Calculated properties

When the ordered MnSi0.5Ge0.5(100) surface [No. 4] (thickness t = 13.7 Å) is calculated with DFT (PBE) (remark: doubtful: it includes the strain energy of another functional's geometry), the surface energy is 1.45 J/m2.
When the γ-LiAlO2(001) surface (thickness t = 4.7 Å) is calculated with DFT (PBE), the surface energy is 1.57 J/m2.
When the InSb-I(110) surface (thickness t = 11.7 Å) is calculated with DFT (PBE), the mean distance to the nearest neighbour is 2.858 Å, the distance between the film's outermost nuclei is 9.936 Å and the shortest distance between two atoms is 2.839 Å.
In experiments on Na (Im-3m), the bulk modulus is 6.42 GPa. We ran DFT (LDA) on Na [No. 229] and found that its bulk modulus is 9 GPa.